Computed values

Formula, Theory, Remark, Density [g/cm^3], Young's modulus (Y) [GPa], Mean number of nearest neighbours around a cation, Mean bond length [angstrom], Formation energy per atom [eV/atom]
Bi₀.₄₄Pb₀.₃₆Ba₀.₂O₁.₂₂ glass, r2SCAN+rVV10, a learned potential made the glass, 7.289, 28.3, 4.43, 2.368, -1.55